First-principles data

* addition reaction RuOF4 + H2S → Ru(OH)(SH)F4 in the gas phase: ωB97X-D3(BJ) (remark: spin-contaminated) hydrogen–sulfur distance across the broken bond in the product 4.76 Å, Mayer bond order between the formerly bonded H and S atoms in the product 0.00, newly formed Ru–S bond distance in the product 2.50 Å, Ru–S Mayer bond order in the product (new bond) 0.57, newly formed H–O bond distance in the product 0.97 Å, H–O Mayer bond order in the product (new bond) 0.93